Calculated properties

r2SCAN gives the (110) surface plane of ZrV4Ru5 [P4/mmm] (d_slab = 6.3 Å) a mean nearest-neighbour distance of 2.520 Å, a film thickness measured between the outermost atomic centers of 4.774 Å and a minimum nearest-neighbour distance of 2.443 Å. r2SCAN gives the (11-20) surface of HfZrO [P3m1] (4.8 Å film) a mean nearest-neighbour distance of 2.115 Å, a film thickness measured between the outermost atomic centers of 3.112 Å and a minimum nearest-neighbour distance of 2.032 Å. PBEsol gives a slab model of the (110) surface of Ta3In (approximately 7 Å thick, with Mg on the outermost In sites) a mean nearest-neighbour distance of 2.775 Å, a vertical distance between the top and bottom atoms of 5.449 Å and a substituent–host NN distance in the slab of 3.037 Å. HSE06 predicts that the (001) surface plane of RuInO4 [P2/c] (d_slab = 10.4 Å) (remark: not the ground state) has a mean nearest-neighbour distance of 1.903 Å, a film thickness measured between the outermost atomic centers of 9.358 Å and a minimum nearest-neighbour distance of 1.772 Å. PBEsol gives the (0001) surface plane of trilithium arsenide [P6_3/mmc] (d_slab = 3.9 Å) a mean nearest-neighbour distance of 2.484 Å, a film thickness measured between the outermost atomic centers of 2.451 Å and a minimum nearest-neighbour distance of 2.452 Å. r2SCAN gives the (10-10) surface plane of ZrNbMn4 [P-3m1] (d_slab = 4.2 Å) a mean nearest-neighbour distance of 2.554 Å, a film thickness measured between the outermost atomic centers of 3.351 Å and a minimum nearest-neighbour distance of 2.409 Å. r2SCAN gives the (10-11) surface plane of Pd3Sn4 [R-3m] (d_slab = 7.3 Å) a mean nearest-neighbour distance of 2.686 Å, a film thickness measured between the outermost atomic centers of 5.750 Å and a minimum nearest-neighbour distance of 2.639 Å. PBEsol gives the (11-20) surface plane of RbGeVCl6 [P312] (d_slab = 13.0 Å) a mean nearest-neighbour distance of 2.430 Å, a film thickness measured between the outermost atomic centers of 12.61 Å and a minimum nearest-neighbour distance of 2.185 Å. r2SCAN gives the (100) surface of SrMg2Ir2 [I4/mmm] (6.5 Å film) a mean nearest-neighbour distance of 2.629 Å, a film thickness measured between the outermost atomic centers of 4.485 Å and a minimum nearest-neighbour distance of 2.406 Å. r2SCAN gives the (001) surface plane of Ba2Se3 [P-1] (d_slab = 13.0 Å) a mean nearest-neighbour distance of 2.925 Å, a film thickness measured between the outermost atomic centers of 10.86 Å and a minimum nearest-neighbour distance of 2.453 Å. PBEsol gives a (001) film of MnBiSe2Br (about 13 Å thick, with Sb for the outermost Bi) a mean nearest-neighbour distance of 2.611 Å, a vertical distance between the top and bottom atoms of 11.05 Å and a substituent–host NN distance in the slab of 2.530 Å. HSE06 predicts that the (11-20) surface plane of AcScTeO6 [P312] (d_slab = 8.0 Å) has a mean nearest-neighbour distance of 1.943 Å, a film thickness measured between the outermost atomic centers of 7.245 Å and a minimum nearest-neighbour distance of 1.835 Å. HSE06 predicts that the (100) surface of In2Al3N5 [C2] (14.6 Å film) has a mean nearest-neighbour distance of 1.909 Å, a film thickness measured between the outermost atomic centers of 14.28 Å and a minimum nearest-neighbour distance of 1.764 Å. PBEsol gives the (010) surface of Ta3TiC3Si [Cm] (7.6 Å film) a mean nearest-neighbour distance of 2.120 Å, a film thickness measured between the outermost atomic centers of 6.243 Å and a minimum nearest-neighbour distance of 1.982 Å. r2SCAN gives the (110) surface plane of Ti3Rh2Pd [P4/mmm] (d_slab = 8.2 Å) a mean nearest-neighbour distance of 2.594 Å, a film thickness measured between the outermost atomic centers of 6.810 Å and a minimum nearest-neighbour distance of 2.505 Å. r2SCAN gives the (010) surface plane of Cr4N [Fdd2] (d_slab = 9.2 Å) a mean nearest-neighbour distance of 1.901 Å, a film thickness measured between the outermost atomic centers of 8.104 Å and a minimum nearest-neighbour distance of 1.830 Å. r2SCAN predicts that the (001) surface plane of Sc2TiNbGe2 [P-4m2] (d_slab = 14.6 Å) has a mean nearest-neighbour distance of 2.782 Å, a film thickness measured between the outermost atomic centers of 12.23 Å and a minimum nearest-neighbour distance of 2.761 Å. r2SCAN predicts that the (010) surface plane of Pd3Te2 [Ibam] (d_slab = 16.4 Å) has a mean nearest-neighbour distance of 2.655 Å, a film thickness measured between the outermost atomic centers of 14.20 Å and a minimum nearest-neighbour distance of 2.579 Å. r2SCAN predicts that the (110) surface plane of Ti2Mo2Ru [I4/mmm] (d_slab = 8.7 Å) has a mean nearest-neighbour distance of 2.572 Å, a film thickness measured between the outermost atomic centers of 6.501 Å and a minimum nearest-neighbour distance of 2.534 Å. PBEsol gives the (100) surface plane of PuAl4 [Imma] (d_slab = 4.4 Å) (remark: not the ground state) a mean nearest-neighbour distance of 2.800 Å, a film thickness measured between the outermost atomic centers of 2.428 Å and a minimum nearest-neighbour distance of 2.743 Å. r2SCAN predicts that the (100) surface plane of Zr2Al3 [Fdd2] (d_slab = 4.8 Å) has a mean nearest-neighbour distance of 2.704 Å, a film thickness measured between the outermost atomic centers of 3.540 Å and a minimum nearest-neighbour distance of 2.614 Å. HSE06 predicts that the (100) surface plane of ordered Mg0.4Cd0.2Zn0.4Se [I-4m2] (d_slab = 8.2 Å) has a mean nearest-neighbour distance of 2.477 Å, a film thickness measured between the outermost atomic centers of 6.613 Å and a minimum nearest-neighbour distance of 2.418 Å. r2SCAN gives the (11-20) surface of PdAl4Si [R-3m] (6.3 Å film) a mean nearest-neighbour distance of 2.515 Å, a film thickness measured between the outermost atomic centers of 4.326 Å and a minimum nearest-neighbour distance of 2.487 Å. PBEsol gives the (010) surface plane of Y4Co4Ga [C2/m] (d_slab = 6.0 Å) a mean nearest-neighbour distance of 2.471 Å, a film thickness measured between the outermost atomic centers of 4.247 Å and a minimum nearest-neighbour distance of 2.222 Å.